(benzene)(1,3-cyclohexadiene)ruthenium adsorbed on a full inhibitor layer of bis(dimethylamino)dimethylsilane (bound by SiMe2(NMe2)2 + H* → SiC4H12N* + C2H7N; 2.1 per nm²), less one molecule per cell, on a-SiO2 slab with 4.1 surface OH per nm² (simulation cell cross-section 1.45 nm²) was studied in HSE06-D3(BJ)//r2SCAN+rVV10 (remark: not checked against measurements; one patch of a glass that a learned potential made; the reference layer relaxed to a lower form; the slab has a lower form), where its adsorption energy for molecular (undissociated) adsorption, negative if favorable equals -0.90 eV.

Bis(ethylcyclopentadienyl)ruthenium adsorbed on a full inhibitor layer of hexafluoroacetylacetone (enol) (bound by Hhfac → C5HO2F6* + ½ H2; 2.5 per nm²), less one molecule per cell, on bare Ru(0001) (1.57 nm² cell) was studied in optB88-vdW//r2SCAN+rVV10 (remark: not checked against measurements), where its adsorption energy for molecular (undissociated) adsorption, negative if favorable equals -1.31 eV.